First-principles data

With r²SCAN, Reuss's bound at 300 K, we obtain for AlB2-type gadolinium diboride a Reuss bulk modulus KR at room temperature (r2SCAN) of 146.4 GPa. With r²SCAN+U, we obtain for rhombohedral bismuth ferrite (R3c, No. 161) a largest local moment of 3.89 μ_B, a magnetic polarization J of 0.00 T and a magnetic energy difference ΔE = E_other − EFM (lowest-energy other order) of -210 meV per magnetic atom. When BiFeO3 (R3c) is measured, the ordered moment is 3.75 μB (R3c, for Fe). When BiFeO3 (rhombohedral, R3c) is measured, the saturation magnetisation is 0.00616 T (film, weak ferromagnetism, from M-H loop). Calculations on a (111)-oriented Cs2SnBr2F2 surface (Pnma, No. 62) with r²SCAN+rVV10 yield a surface energy γ of 0.25 J m-2. Calculations on Be2GeS4 (I-4) (temperature: 300) with Boltzmann equation in r²SCAN+rVV10 yield a r²SCAN+rVV10 κl,avg at room temperature of 24.8 W/m·K, a r2SCAN BTE phonon thermal conductivity κph in the direction of poorest heat conduction at room temperature of 23.41 W/m·K, a max-to-min anisotropy ratio of the phonon thermal conductivity at room temperature from r²SCAN BTE calculations of 1.09, a mean ratio of phonon line width to phonon frequency at room temperature (DFT-BTE, r2SCAN) of 0.55 % and a ratio of coherence conductivity κc to total lattice thermal conductivity κL at room temperature (BTE with the r2SCAN functional) of 0.28 %.